Simulation summary

Ti4In2CO in P-3m1, No. 164 by r²SCAN+rVV10 → enthalpy of formation -1.1 eV atom⁻¹
Ti6ON2 in P-31m, No. 162 by r2SCAN meta-GGA → enthalpy of formation -1.6 eV atom⁻¹